Calculated properties

Task: estimate the HSE06 on r2SCAN geometries result for a Ga atom (bonded to 4 O; 3.67 Å from the defect) at an O vacancy holding two H (charge +2; as one H on metal and a hydroxyl; the missing O was bonded to 2 Ga and 1 Zn; nearest metals Zn at 1.7 Å, Ga at 1.8 Å, Ga at 3.1 Å, Ga at 3.3 Å and Ga at 3.3 Å) in amorphous ternary oxide containing gallium and zinc in a mole ratio of 2 to 1 (remark: such values missed their lab check; a learned potential made the glass; includes a lasting rearrangement of the glass).
Answer: ⁷¹Ga NMR quadrupolar coupling parameter C_Q -16.2 MHz

Task: estimate the LAK on r2SCAN geometries result for a Ga atom (bonded to 5 O; 3.60 Å from the defect) at an O vacancy (charge +2; the missing O was bonded to 3 Ga; nearest metals Ga at 2.2 Å, Ga at 2.3 Å, Ga at 2.4 Å, Ga at 2.9 Å and Ga at 3.3 Å) in amorphous Ga-Zn oxide (Ga:Zn = 5:1) (remark: such values missed their lab check; a learned potential made the glass).
Answer: ⁷¹Ga NMR quadrupolar coupling parameter C_Q 10.5 MHz